With r2SCAN meta-GGA, we obtain for triclinic C$_{16}$H$_{16}$N$_{4}$O$_{6}$S$_{2}$ (space group P$\bar{1}$) an electronic band gap at the r2SCAN level without SOC of 3.07 eV.
Calculations on trigonal NpCoCaO6 (space group P-31c, no. 163) with r2SCAN meta-GGA yield an electronic band gap at the r2SCAN level without SOC of 0.42 eV.
Calculations on trigonal IrMgKCl$_{6}$ (space group P$\bar{3}$1c) with r2SCAN meta-GGA yield an electronic band gap at the r2SCAN level without SOC of 2.67 eV.
Calculations on triclinic SbPS$_{4}$ (space group P$\bar{1}$) with r2SCAN meta-GGA yield an electronic band gap at the r2SCAN level without SOC of 2.22 eV.
Calculations on tetragonal VCu$_{2}$AgSe$_{4}$ (space group P$\bar{4}$2m) with r2SCAN meta-GGA yield an electronic band gap at the r2SCAN level without SOC of 0.86 eV.
With r2SCAN meta-GGA, we obtain for monoclinic Ga$_{2}$InTlI$_{4}$ (space group P2/m) an electronic band gap at the r2SCAN level without SOC of 1.39 eV.
With r2SCAN meta-GGA, we obtain for trigonal BiGeTe$_{3}$ (space group P$\bar{3}$1m) an electronic band gap at the r2SCAN level without SOC of 0.50 eV.
With r2SCAN meta-GGA, we obtain for Tl2Ti4O9 (space group C2/m) an electronic band gap at the r2SCAN level without SOC of 3.11 eV.
Calculations on monoclinic AlLi$_{5}$S$_{4}$ (space group P2$_{1}$/m) with r2SCAN meta-GGA yield an electronic band gap at the r2SCAN level without SOC of 4.20 eV.
Calculations on monoclinic C$_{12}$H$_{12}$N$_{4}$O$_{8}$P$_{2}$Zn$_{2}$ (space group P2$_{1}$/c) with r2SCAN meta-GGA yield an electronic band gap at the r2SCAN level without SOC of 3.87 eV.
With r2SCAN meta-GGA, we obtain for orthorhombic CuAgRb$_{2}$Cl$_{4}$ (space group Fddd) an electronic band gap at the r2SCAN level without SOC of 2.15 eV.
With r2SCAN meta-GGA, we obtain for rhombohedral IrTe$_{6}$Cl$_{3}$ (space group R$\bar{3}$c) an electronic band gap at the r2SCAN level without SOC of 1.29 eV.